Calculated properties

[rev-vdW-DF2] Ba2TlNbO6 (R-3, no. 148) (remark: doubtful: it includes the strain energy of another functional's geometry): relative energy E_rel (reference: I4/m structure) = 0.36 meV per atom